Relaxed structures from a DFT study of the reaction OH* → O* + H* (decomposition of an adsorbed fragment; the group's H moves to a surface N atom that is three or more bonds from its site, and its O atom bonds to a surface Al atom that is two bonds from its site) at two bonded surface atoms (Al-OH and N-H) on otherwise clean AlN(10-10)

They can include metastable forms, forms that only their symmetry keeps from distorting, and reference structures, such as a clean host or a free molecule. Many lattices were held, and may come from another functional. Learned potentials proposed many of the starting structures, and made any amorphous part.

A slab (48 Al, 18 H, 48 N and 1 O atoms), relaxed in r2SCAN+rVV10 with the first 48 atoms held:
115
Lattice="12.4152 0 0 0 9.9456 0 0 0 22.5" pbc="T T F"
H 0 4.48 6
H 3.104 4.48 6
H 6.208 4.48 6
H 9.311 4.48 6
H 0 9.453 6
H 3.104 9.453 6
H 6.208 9.453 6
H 9.311 9.453 6
H 0 2.213 6.542
H 3.104 2.213 6.542
H 6.208 2.213 6.542
H 9.311 2.213 6.542
H 0 7.186 6.542
H 3.104 7.186 6.542
H 6.208 7.186 6.542
H 9.311 7.186 6.542
Al 0 0 7.501
Al 3.104 0 7.501
Al 6.208 0 7.501
Al 9.311 0 7.501
N 0 1.898 7.501
N 3.104 1.898 7.501
N 6.208 1.898 7.501
N 9.311 1.898 7.501
Al 0 4.973 7.501
Al 3.104 4.973 7.501
Al 6.208 4.973 7.501
Al 9.311 4.973 7.501
N 0 6.871 7.501
N 3.104 6.871 7.501
N 6.208 6.871 7.501
N 9.311 6.871 7.501
Al 1.552 2.486 8.397
Al 4.656 2.486 8.397
Al 7.76 2.486 8.397
Al 10.863 2.486 8.397
N 1.552 4.385 8.397
N 4.656 4.385 8.397
N 7.76 4.385 8.397
N 10.863 4.385 8.397
Al 1.552 7.459 8.397
Al 4.656 7.459 8.397
Al 7.76 7.459 8.397
Al 10.863 7.459 8.397
N 1.552 9.357 8.397
N 4.656 9.357 8.397
N 7.76 9.357 8.397
N 10.863 9.357 8.397
N 1.54 1.871 10.149
N 4.665 1.872 10.151
N 7.747 1.883 10.2
N 10.877 1.88 10.201
Al 1.541 4.932 10.19
Al 4.661 4.942 10.18
Al 7.758 4.926 10.201
Al 10.869 4.925 10.206
N 1.545 6.839 10.173
N 4.667 6.844 10.173
N 7.756 6.842 10.182
N 10.864 6.843 10.179
Al 1.547 9.914 10.188
Al 4.653 9.914 10.187
Al 7.761 9.917 10.199
Al 10.869 9.916 10.203
Al 3.098 2.484 10.988
Al 3.101 7.438 11.02
Al 0 7.454 11.05
Al 6.21 7.462 11.04
Al 9.314 7.451 11.046
N 3.103 9.306 11.049
Al 0.038 2.468 11.106
Al 6.172 2.463 11.089
Al 9.317 2.477 11.062
N 0.006 4.356 11.097
N 3.117 4.377 11.062
N 6.189 4.358 11.106
N 9.306 4.364 11.098
N 0.005 9.343 11.099
N 6.205 9.347 11.095
N 9.311 9.338 11.091
N 3.087 1.834 12.677
N 9.315 1.855 12.903
Al 3.051 4.921 12.882
Al 6.233 4.915 12.925
N 0.008 6.809 12.878
N 3.121 6.816 12.866
N 6.19 6.819 12.894
N 9.308 6.819 12.883
Al 3.081 9.916 12.873
N 0.074 1.866 12.972
N 6.144 1.88 12.956
Al 0.025 4.893 12.973
Al 9.317 4.916 12.971
Al 0.017 9.913 12.985
Al 6.205 9.928 12.963
Al 9.318 9.897 12.965
Al 7.743 2.584 13.538
Al 10.897 2.584 13.547
Al 1.559 7.554 13.514
Al 4.645 7.63 13.475
Al 7.758 7.569 13.517
Al 10.872 7.554 13.518
Al 4.478 2.397 13.738
Al 1.728 2.54 13.737
N 1.581 4.335 13.734
N 4.637 4.294 13.734
N 7.749 4.343 13.744
N 10.869 4.339 13.735
N 1.577 9.304 13.725
N 7.752 9.319 13.724
N 10.87 9.305 13.728
N 4.631 9.371 13.715
H 4.563 4.582 14.713
O 3.249 2.23 15.158
H 3.226 1.372 15.6

A slab (48 Al, 18 H, 48 N and 1 O atoms), relaxed in r2SCAN+rVV10 with the first 48 atoms held:
115
Lattice="12.4152 0 0 0 9.9456 0 0 0 22.5" pbc="T T F"
H 0 4.48 6
H 3.104 4.48 6
H 6.208 4.48 6
H 9.311 4.48 6
H 0 9.453 6
H 3.104 9.453 6
H 6.208 9.453 6
H 9.311 9.453 6
H 0 2.213 6.542
H 3.104 2.213 6.542
H 6.208 2.213 6.542
H 9.311 2.213 6.542
H 0 7.186 6.542
H 3.104 7.186 6.542
H 6.208 7.186 6.542
H 9.311 7.186 6.542
Al 0 0 7.501
Al 3.104 0 7.501
Al 6.208 0 7.501
Al 9.311 0 7.501
N 0 1.898 7.501
N 3.104 1.898 7.501
N 6.208 1.898 7.501
N 9.311 1.898 7.501
Al 0 4.973 7.501
Al 3.104 4.973 7.501
Al 6.208 4.973 7.501
Al 9.311 4.973 7.501
N 0 6.871 7.501
N 3.104 6.871 7.501
N 6.208 6.871 7.501
N 9.311 6.871 7.501
Al 1.552 2.486 8.397
Al 4.656 2.486 8.397
Al 7.76 2.486 8.397
Al 10.863 2.486 8.397
N 1.552 4.385 8.397
N 4.656 4.385 8.397
N 7.76 4.385 8.397
N 10.863 4.385 8.397
Al 1.552 7.459 8.397
Al 4.656 7.459 8.397
Al 7.76 7.459 8.397
Al 10.863 7.459 8.397
N 1.552 9.357 8.397
N 4.656 9.357 8.397
N 7.76 9.357 8.397
N 10.863 9.357 8.397
N 1.541 1.872 10.151
N 4.664 1.872 10.153
N 7.747 1.884 10.2
N 10.877 1.881 10.2
Al 1.541 4.931 10.19
Al 4.66 4.941 10.18
Al 7.759 4.927 10.199
Al 10.869 4.926 10.205
N 1.546 6.838 10.173
N 4.666 6.844 10.173
N 7.756 6.842 10.181
N 10.864 6.843 10.178
Al 1.548 9.913 10.189
Al 4.652 9.914 10.188
Al 7.762 9.918 10.198
Al 10.868 9.917 10.202
Al 3.098 2.476 10.996
Al 3.101 7.444 11.02
Al -0.001 7.456 11.048
Al 6.21 7.466 11.038
Al 9.314 7.451 11.045
Al 0.038 2.468 11.105
Al 6.172 2.463 11.089
Al 9.316 2.479 11.061
N 0.006 4.356 11.097
N 3.117 4.371 11.064
N 6.191 4.357 11.102
N 9.307 4.366 11.098
N 0.002 9.345 11.095
N 3.103 9.31 11.052
N 9.311 9.338 11.089
N 6.207 9.35 11.092
N 3.089 1.831 12.692
N 9.314 1.857 12.901
Al 3.047 4.924 12.878
Al 6.243 4.92 12.915
N 0.002 6.807 12.873
N 3.121 6.813 12.862
N 6.194 6.819 12.888
N 9.307 6.821 12.882
Al 3.081 9.913 12.892
N 0.074 1.868 12.971
N 6.14 1.884 12.96
Al 0.02 4.896 12.97
Al 9.318 4.918 12.971
Al 0.017 9.913 12.981
Al 6.203 9.929 12.961
Al 9.317 9.899 12.962
Al 7.743 2.585 13.537
Al 10.896 2.583 13.545
Al 1.556 7.547 13.509
Al 4.646 7.624 13.47
Al 7.758 7.575 13.514
Al 10.871 7.559 13.515
Al 4.475 2.413 13.738
Al 1.724 2.546 13.74
N 1.576 4.348 13.738
N 4.646 4.31 13.729
N 7.751 4.343 13.745
N 10.867 4.338 13.737
N 1.569 9.292 13.712
N 7.752 9.324 13.722
N 10.869 9.31 13.725
N 4.637 9.36 13.705
H 4.583 4.632 14.697
O 3.167 2.246 15.096
H 3.161 2.668 15.96

A slab (48 Al, 18 H, 48 N and 1 O atoms), relaxed in r2SCAN+rVV10 with the first 48 atoms held:
115
Lattice="12.4152 0 0 0 9.9456 0 0 0 22.5" pbc="T T F"
H 0 4.48 6
H 3.104 4.48 6
H 6.208 4.48 6
H 9.311 4.48 6
H 0 9.453 6
H 3.104 9.453 6
H 6.208 9.453 6
H 9.311 9.453 6
H 0 2.213 6.542
H 3.104 2.213 6.542
H 6.208 2.213 6.542
H 9.311 2.213 6.542
H 0 7.186 6.542
H 3.104 7.186 6.542
H 6.208 7.186 6.542
H 9.311 7.186 6.542
Al 0 0 7.501
Al 3.104 0 7.501
Al 6.208 0 7.501
Al 9.311 0 7.501
N 0 1.898 7.501
N 3.104 1.898 7.501
N 6.208 1.898 7.501
N 9.311 1.898 7.501
Al 0 4.973 7.501
Al 3.104 4.973 7.501
Al 6.208 4.973 7.501
Al 9.311 4.973 7.501
N 0 6.871 7.501
N 3.104 6.871 7.501
N 6.208 6.871 7.501
N 9.311 6.871 7.501
Al 1.552 2.486 8.397
Al 4.656 2.486 8.397
Al 7.76 2.486 8.397
Al 10.863 2.486 8.397
N 1.552 4.385 8.397
N 4.656 4.385 8.397
N 7.76 4.385 8.397
N 10.863 4.385 8.397
Al 1.552 7.459 8.397
Al 4.656 7.459 8.397
Al 7.76 7.459 8.397
Al 10.863 7.459 8.397
N 1.552 9.357 8.397
N 4.656 9.357 8.397
N 7.76 9.357 8.397
N 10.863 9.357 8.397
N 1.537 1.872 10.142
N 4.67 1.872 10.142
N 7.744 1.889 10.208
N 10.879 1.889 10.207
Al 1.541 4.938 10.179
Al 4.667 4.937 10.18
Al 7.756 4.923 10.204
Al 10.867 4.923 10.204
N 1.541 6.839 10.174
N 4.666 6.839 10.174
N 7.757 6.84 10.182
N 10.866 6.84 10.182
Al 1.552 9.916 10.188
Al 4.655 9.916 10.187
Al 7.758 9.923 10.201
Al 10.864 9.923 10.201
Al 3.104 2.471 10.976
Al 3.104 7.443 11.014
Al 6.211 7.469 11.042
Al 9.312 7.452 11.047
Al 12.411 7.47 11.042
N 3.104 9.301 11.041
Al 0.049 2.455 11.12
Al 6.159 2.455 11.12
Al 9.312 2.479 11.071
N 0.02 4.354 11.107
N 3.104 4.372 11.06
N 6.188 4.353 11.107
N 9.312 4.367 11.104
N 9.311 9.34 11.088
N 0.001 9.353 11.093
N 6.207 9.353 11.093
N 3.104 1.826 12.636
Al 3.104 4.916 12.845
N 9.312 1.863 12.912
Al 6.242 4.909 12.927
Al 12.381 4.91 12.927
N 0.009 6.811 12.884
N 3.104 6.8 12.87
N 6.199 6.811 12.884
N 9.312 6.821 12.887
Al 3.104 9.928 12.877
N 0.092 1.888 12.992
N 6.116 1.888 12.992
Al 9.312 4.916 12.979
Al 0.013 9.938 12.976
Al 6.195 9.938 12.975
Al 9.312 9.904 12.963
Al 1.559 7.603 13.473
Al 4.649 7.603 13.474
Al 7.755 7.573 13.517
Al 10.868 7.573 13.517
Al 7.724 2.577 13.556
Al 10.899 2.578 13.556
N 1.564 4.325 13.731
N 4.643 4.325 13.731
N 1.573 9.333 13.692
N 4.635 9.333 13.692
N 7.752 9.321 13.719
N 10.871 9.321 13.719
N 7.754 4.339 13.751
N 10.869 4.34 13.751
Al 1.817 2.4 13.852
Al 4.391 2.4 13.852
H 1.633 4.604 14.713
H 4.574 4.603 14.713
O 3.104 2.337 15.088
